First-principles data

Calculations on the (B_C + B_C) complex in C (space group No. 227) (charge -1, spin 1/2, about D3d symmetry, nucleus: C with 4 C at 1.54 to 1.55 Å, 2.85 Å from the atom with the most spin, mean of 6 alike) with r2SCAN on HSE06 geometries (remark: in a test radical the isotropic part was over 25% off the all-electron value) yield a carbon-13 contact hyperfine coupling of -2.22 MHz and a dipolar part of the ¹³C hyperfine interaction, (A∥ − A_iso)/2 of 0.34 MHz.

With HSE, we obtain for the (C_Si + Mg_Si) complex in 4H-SiC (4H polytype, charge -1, spin 1/2, on the quasi-cubic site of Si and the quasi-cubic site of Si, about C1 symmetry, nucleus: C with 1 C at 1.57 Å, 2 Si at 1.92 to 1.93 Å and 1 Mg at 2.26 Å, with the most spin) a carbon-13 contact hyperfine coupling of 72.4 MHz, a dipolar part of the ¹³C hyperfine interaction, (A∥ − A_iso)/2 of 58.2 MHz, a spin-up minus spin-down electron count in the atom's Voronoi cell of 0.614 electrons, an integrated s spin density inside the atomic PAW sphere of 0.021 electrons and a l = 1 component of the spin population in the atom's PAW sphere of 0.326 electrons.